DFT results

The point defect Cs(K) in KFeFCl₂ (#123) (1 in 6) was studied in DFT (r2SCAN), where its cell spin magnetic moment equals 0.000 μ_B and its largest local spin magnetic moment μ_spin equals 3.446 μ_B.
Within DFT (r2SCAN), the neutral point defect Sr(Ta) in 6H-Ba₃SrTa₂O₉ (30-atom cell) is found to have a cell spin magnetic moment of 3.001 μ_B.
Within DFT (PBEsol), the neutral point defect Liᵢ in Y₆UO₁₂ (#148) (38-atom cell) is found to have a cell spin magnetic moment of 1 μ_B and a largest local spin magnetic moment μ_spin of 0.422 μ_B.
The point defect Rh(Cu) in stannite copper zinc germanium sulfide (#121) (1 in 8) was studied in DFT (PBEsol) (remark: doubtful: the moment doesn't fit the electron count, so bands are partly filled on this k-mesh), where its cell spin magnetic moment equals 0.666 μ_B and its largest local spin magnetic moment μ_spin equals 0.337 μ_B.